compound & symmetry & case & functional & remark & maximum zone-center phonon frequency (no LO-TO splitting) [cm^-1] \\
\hline
TaNbCu3Al3 & P4mm & -3% biaxial strain in the (001) plane & PBEsol & without LO-TO splitting & 390 \\
TaRhCo & P63/mmc & +3% biaxial strain in the (0001) plane, other dimensions held & MACE-MPA-0 (machine-learned potential) & without LO-TO splitting & 211 \\